Simulation summary

Ruddlesden-Popper Sr5Ti4O13 with 2 La_Sr + 2 Al_Ti in a supercell of 2 formula units, most stable configuration found, fully relaxed (zero stress), space group P-1, RP cell axes ordered a ≤ b, single domain, clamped, 0 K
functional: LDA
remark: the same calculation in r2SCAN+rVV10 missed its lab check
lowest principal static dielectric constant: 27.9
middle eigenvalue of ε_static: 58.5
largest principal zero-frequency dielectric constant: 61.4

Pca2_1 Hf0.5Zr0.5O2(111) ferroelectric capacitor with Ir(111) electrodes under short-circuit boundary conditions, 6 cation planes thick, ordered alloy, fcc Ir strained to fit the film, abrupt single-domain model, polarization counted from cubic fluorite, with 1/2 O added and 1/2 H added for each outermost cation at its top interface, polarized away from the top interface, planes counted from the interface that the polarization points away from
functional: r2SCAN+rVV10
remark: not checked against measurements
DOS at the Fermi level in cation layer 1: 0.015 per eV per cation
DOS at the Fermi level in cation layer 2: 0.00072 per eV per cation
DOS at the Fermi level in cation layer 3: 5.1e-05 per eV per cation
DOS at the Fermi level in cation layer 4: 0.00015 per eV per cation
DOS at the Fermi level in cation layer 5: 0.0033 per eV per cation
DOS at the Fermi level in cation layer 6: 0.059 per eV per cation

SiCl4* → SiCl3* + Cl* on Si-precovered Co/Si-terminated CoSi(100) (13.7 Si/nm²), periodic surface cell of 1.17 square nanometres
functional: r2SCAN+rVV10//rev-vdW-DF2
remark: the same calculation in rev-vdW-DF2 missed its lab check on clean surfaces' barriers; the saddle is mainly another motion than the bond's breaking; the slab's lower magnetic state isn't used; it binds differently on the clean surface
difference in gas-referenced transition-state energy between the covered and clean surfaces (covered − clean): 0.35 eV

thermal ALD of RuAl on Al/Ru-terminated RuAl(110) from Ru(dmbd)(CO)3, then Al(CH3CH(CH2)CH3)3, doses: 10 Pa for 2 s then 100 Pa for 10 s, with 5 s purges, dmbd: 2,3-dimethylbutadiene
functional: a mean-field microkinetic model on r2SCAN+rVV10//rev-vdW-DF2 (worse than guessing on published processes)
remark: this model missed its lab check; the model has no sink for the precursor's carbon, so any that stays limits growth; the slab's lower magnetic state isn't used; no growth of RuAl, with solid C favoured; that may be false, as this functional puts deposition too far uphill
net per-cycle Al growth at 300 °C: 0.00 atoms/nm²
net per-cycle Ru growth at 300 °C: 0.00 atoms/nm²
net per-cycle Al growth at 400 °C: 0.00 atoms/nm²
net per-cycle Ru growth at 400 °C: 0.00 atoms/nm²

GeSe2 in the amorphous state, one HF molecule, at the bottleneck of one simulation cell, centered 2.61 Å from the nearest atom of the unperturbed glass, shortest guest–host contact H···Se 2.14 Å
functional: transition-state theory on r2SCAN+rVV10
remark: not checked against measurements; a learned potential made the glass; may hold only below about 10^4 Pa; uncertain by an order of magnitude or more; a real film may be far more permeable
log10 permeability coefficient (mol m⁻¹ s⁻¹ Pa⁻¹) for that cell at 25 °C, dilute gas: -15.0

bare Cu(111), reaction Ti(NMe2)3* → Ti(NMe2)2* + NMe2* (further dissociation; following Ti(NMe2)4 → Ti(NMe2)3* + NMe2*; the grafted Ti is bonded to three Cu of the surface), 0.88 nm² cell
functional: r2SCAN+rVV10
remark: a structure isn't fully relaxed; the saddle may be that of another motion
zero-point correction to the activation barrier: -0.04 eV

Hf0.5Zr0.5O2 (orthorhombic, (100) orientation) on SiO2 (amorphous), Zr atom (bonded to 1 H at 2.02 Å and 6 O at 2.15 to 2.33 Å; bonded to the added H; 1.5 Å into the orthorhombic Hf0.5Zr0.5O2 from the interface) at an O vacancy with added H (charge 0; spin moment 1 μB; 0.7 Å into the orthorhombic Hf0.5Zr0.5O2 from the interface) in a stack
functional: r2SCAN ΔSCF on HSE06 geometries
remark: atoms' shifts narrowly missed their lab check; one small model of the interface; the alloy is an ordered stand-in; the mean of any spin-split line
Zr 3d core-level shift relative to the same atom in the defect-free structure: -1.37 eV

α-cristobalite SiO2(101) slab with single (Q3) silanols at a coverage of 4.9 nm⁻², C atom (in CH3O3Zn; bonded to 3 H and O) of the adsorbed product of the step O-ZnMe* + O3 → O-Zn(OOOMe)* (earlier: ZnMe2 binds at O-H and loses Me as CH4), θ = 0.61 nm⁻²
functional: r2SCAN+rVV10
remark: the product may have lower forms
C–H bond length: 1.09 angstrom
C–O bond length: 1.43 angstrom
height z (z = 0 at the top heavy atom of the adsorbate-free surface): 3.2 angstrom

bare monoclinic HfO2(001), C atom (in C4F4; bonded to F and C, and to O of the surface) of reacted hexafluorobutadiene (split into C4F4 (on Hf and O) and 2 × F (on Hf)), coverage 0.95 per nm²
functional: r2SCAN ΔSCF on r2SCAN+rVV10 geometries
remark: not checked against measurements; the surface is metastable, as it has a lower form; other products may be lower; less sure, as electrons probably drifted into a level that the hole pulls down
C 1s XPS chemical shift referenced to the C atom bonded to C and 2 F in the free C4F6 molecule: -0.38 eV
relaxation contribution to the C 1s chemical shift, referenced to carbon bonded to 2 F and one C in the free C4F6 molecule: -1.65 eV

V_N–H complex near the Si3N4/polar Al0.25Ga0.75N interface, 1.4 Å inside Al0.25Ga0.75N from interface 1, where its (0001) metal face meets Si3N4
functional: HSE06
remark: one site in one model; the passivant doesn't stay bonded at the defect; its depth differs with its charge; this method missed its lab check
isotropic 69Ga hyperfine splitting constant of the atom bearing the most spin density, in the +3 charge state: 190.6 MHz

reaction Zr(CH3CH(CH2)CH3)Cp2Cl* → ZrCp2Cl* + CH3CH(CH2)CH3* on Al-terminated D023-ZrAl3(110)
functional: r2SCAN+rVV10//rev-vdW-DF2
remark: the same calculation in rev-vdW-DF2 missed its lab check; the saddle is mainly another motion than the bond's breaking
activation energy from the adsorbed reactant: 0.55 eV

amorphous Ga-Zn oxide (Ga:Zn = 1:2), Ga atom (bonded to 4 O; 3.16 Å from the defect) at interstitial H (charge -1; as H on metal; nearest metals Zn at 1.6 Å, Zn at 1.7 Å, Zn at 2.9 Å, Zn at 3.1 Å and Ga at 3.2 Å)
functional: HSE06 on r2SCAN geometries
remark: such values missed their lab check; a learned potential made the glass; usually not the lowest form at this charge
⁷¹Ga C_Q: 18.2 MHz

alpha-alumina, F-for-O substitution (F(O)), total spin moment of 1 μB in the 0 charge state and 0 μB in the -1 charge state
functional: HSE06
remark: one charge is never the lowest (negative U); it has rearranged away from the named sites; from an extrapolated curve; such values missed their lab check
reorganisation energy λ for q = -1, starting at the q = 0 equilibrium geometry: 1.97 eV

hafnium silicate [I41/amd], P-vacancy pair (P(Si)–Vac(Hf)), charge 0, spin 1/2, about C1 symmetry, nucleus: O with 1 Si at 1.70 Å and 1 Hf at 2.36 Å, with the most spin
functional: HSE06
remark: this charge is never the stable one
Np↑ − Np↓ in the atom's PAW sphere: 0.699 electrons

the first transition state in the aqueous cleavage of the Si-O bond of Si(OSiH3)F2-OSiH3 (a cluster model of SiO2) by water, 2 further explicit waters, in pure water, associative path; at this point: Si-O forms
functional: B3LYP-D4/C-PCM
silicon–oxygen separation along the bond to the leaving group: 1.620 angstrom
modulus of the imaginary frequency ωi: 160 cm-1
interatomic distance r(Si-O) for the developing bond: 2.287 angstrom
attack angle relative to the bond to the leaving group: 82 °

amorphous Ga-Zn oxide (Ga:Zn = 5:1), H atom (neighbours Ga at 1.55 Å (which has 4 O); nearest O at 2.67 and 2.69 Å) at interstitial H (charge -1; as H on metal; nearest metals Ga at 1.6 Å, Ga at 2.7 Å, Ga at 3.2 Å, Ga at 3.2 Å and Zn at 3.4 Å)
functional: LAK on r2SCAN geometries
remark: such values missed their lab check, which had only other elements; a learned potential made the glass; usually not the lowest form at this charge; includes a lasting rearrangement of the glass
nuclear quadrupole coupling constant C_Q of ²H: 0.080 MHz
η (EFG): 0.08

the reaction CHCHCCHCHCHCCH* → CHCHCCHCHCHCC* + H* on Rh(100)
functional: rev-vdW-DF2
remark: this method missed its lab check
activation energy from the adsorbed reactant: 0.85 eV

hexafluoroacetylacetone (enol) adsorbed on Si(100)-(2×1), with one F on each dimer atom, adsorbed as the whole molecule, 0.85 per square nanometre
functional: r2SCAN+rVV10
remark: at best metastable, as a reacted form is lower in r2SCAN+rVV10
minimum nonbonded C(ads)···F(surf) distance: 2.76 angstrom
largest change in O-H bond length on adsorption: -0.015 angstrom
largest change in C-F bond length on adsorption: 0.012 angstrom

the second transition state in the aqueous cleavage of the Si-Si bond of SiH(OH)-Si on an edge of a ten-atom cage cut from silicon and capped with H, as on a (100) face (a cluster model of silicon) by F⁻ with NH4⁺, 3 further explicit waters, etchant at 1 mol/L, its parts already together, associative path; at this point: Si-Si breaks
functional: ωB97M-V/SMD//B3LYP-D4
WBI(Si–Si_leaving): 0.10
central Si atomic charge (IAO): 1.28 e
intrinsic atomic orbital (IAO) charge of the departing silicon: -0.42 e

gaseous SiOBr2, name: dibromooxosilicon
functional: binary-encounter-Bethe (BEB) theory on Hartree-Fock orbitals with an ωB97M-V threshold
remark: this method missed its lab check
maximum of the total ionization cross section σ_ion(E) for electron collisions: 10.9 Å²

amorphous In-Ga-Zn oxide (In:Ga:Zn = 2:3:1), O atom (bonded to 3 In and 1 Zn; 3.93 Å from the defect) at an O vacancy holding one H (charge +1; as H on metal; the missing O was bonded to 1 In, 1 Ga and 1 Zn; nearest metals In at 1.7 Å, Zn at 2.1 Å, Ga at 2.4 Å, In at 3.2 Å and In at 3.4 Å)
functional: r2SCAN
remark: not checked against measurements; a learned potential made the glass; includes a lasting rearrangement of the glass; without the cell's charged background, about 0.2 eV higher per unit of positive charge; with the core hole its sign may differ
initial-state ΔBE(O 1s) vs. the O mean in the defect-free film: -0.54 eV
initial-state O 1s core-level shift (CLS) from the same atom's binding energy in the pristine structure: -0.29 eV

amorphous In-Ga-Zn oxide (In:Ga:Zn = 1:3:2), In atom (bonded to 5 O and 1 H; to 5 O without the defect; 2.10 Å from the defect) at interstitial H (charge -1; as H on metal; nearest metals Ga at 1.8 Å, In at 2.1 Å, Ga at 2.5 Å, Zn at 2.6 Å and Ga at 2.6 Å)
functional: LAK on r2SCAN geometries
remark: such values missed their lab check, which had only other elements; a learned potential made the glass; usually not the lowest form at this charge
C_Q (e²qQ/h) of ¹¹⁵In: 279 MHz

trinickel silicide [Pm-3m], V_Si–S complex, S at a site neighboring 12 Ni
functional: r2SCAN+rVV10 on rescaled r2SCAN geometries
remark: not checked against measurements; the small cell strains the interstitial, raising its energy
ZPE-uncorrected E_bind(S_i–vacancy) with attraction taken as positive: 5.70 eV
zero-point-corrected vacancy binding energy E_bind of interstitial S (ZPE from r2SCAN, positive when binding is favorable): 5.75 eV

thermal atomic layer deposition of TiSi2 on the Si-terminated C49-TiSi2(021) surface, indexed with a < c < b, from Ti(CH3CH(CH3)O)4 followed by SiH2I2, doses: 10 Pa for 2 s then 100 Pa for 10 s, with 5 s purges
functional: a mean-field microkinetic model on RPBE//rev-vdW-DF2 (worse than guessing on published processes)
remark: this model missed its lab check; growth from the precursor alone may be false; the model has no sink for the precursor's carbon, so any that stays limits growth; some by-products' volatility is assumed; no growth of TiSi2; that may be false, as this functional puts deposition too far uphill
net per-cycle Si growth at 400 °C: 0.00 atoms/nm²
net per-cycle Ti growth at 400 °C: 0.00 atoms/nm²

Hf/N-terminated HfN(100) with adsorbed CHOH
functional: rev-vdW-DF2
Bader charge on the adsorbate (net): -0.82 e
adsorbate-induced work function change, one adsorbate per 1.03 nm²: -0.10 eV
maximum harmonic vibrational wavenumber of the adsorbate: 3611 cm-1

C-type scandium oxide, Al-vacancy pair (Al(Sc)–Vac(O)), charge state +2, C1 symmetry
functional: PBEsol at r2SCAN's lattice
remark: the structure may be metastable in r2SCAN
average Al–O bond length over 3 bonds to the defect Al: 1.884 angstrom

reaction Ru(acac)2(CO)2* → Ru(CH3C(O)CHC(CH2)O)(acac)(CO)2* + H* on Ru(0001) precovered with 3.8 NH per nm², 1.59 nm² cell, acac: acetylacetonate
functional: harmonic transition-state theory on r2SCAN+rVV10//rev-vdW-DF2
remark: the same calculation in rev-vdW-DF2 missed its lab check on clean surfaces' barriers; may be too fast, as any rise to the separated fragments isn't counted
log10(kf/s⁻¹) at 200 °C: 13.0
log10(kf/s⁻¹) at 300 °C: 13.1
log10(kf/s⁻¹) at 400 °C: 13.1

cubic boron nitride, interstitial Cr atom (Cr(i)), neutral charge state, defect density 1×10²⁰ cm⁻³
functional: PBEsol (partly with r2SCAN force constants) + T-matrix and Boltzmann transport
remark: the same calculation in r2SCAN missed its lab check; may not be converged in the phonon mesh; from a small supercell, whose images affect the defect strongly; rough, as a distortion around the defect is nearly unstable
drop in κ_lat at T = 300 K: 80 %
1/κ_defective − 1/κ_pristine at 300 K: 4.5 m K/kW

CH2CHCHCH2* → CH2CHCHCH* + H* on Ir(100)
functional: r2SCAN+rVV10//rev-vdW-DF2
remark: not checked against measurements
ΔE_rxn (species adsorbed separately): -0.40 eV

CoCp2 adsorbed on 4H-SiC(0001), with one H on each top Si atom, adsorbed as the whole molecule, 1.02 per square nanometre
functional: r2SCAN+rVV10
remark: the gap nearly closes, so it's sensitive to the cell and method
minimum nonbonded C(ads)···H(surf) distance: 2.75 angstrom
largest change in Co-C bond length on adsorption: -0.066 angstrom
largest-magnitude change in C-C bond length on adsorption (signed): 0.035 angstrom

SH/H-terminated Ge(100)-(2×1) (one of each per dimer, all SH on the same side of the dimer row), band of the rock of CH3 bonded to Si (the highest in wavenumber of 3 such; 3 modes per cell) at the reacting site after the step S-H* + SiMe3(NMe2) → S-SiMe3* + HNMe2, slab model with a cell area of 1.3 nm²
functional: PBEsol
remark: not checked against measurements; the product may have lower forms
infrared intensity I⊥ (per cell, field perpendicular to the surface plane): 90 km/mol

zinc blende cadmium telluride [F-43m], As-P pair (As(Te)–P(Te)), charge +2, C1 symmetry, local vibrational mode: the 3rd highest of 5 found about its light atoms
functional: r2SCAN
remark: the defect has a further local mode, which wasn't calculated
wave number within the harmonic approximation: 278 cm-1
vibrational wavenumber in the harmonic approximation using a cell with 64 sites and a single k point: 280 cm-1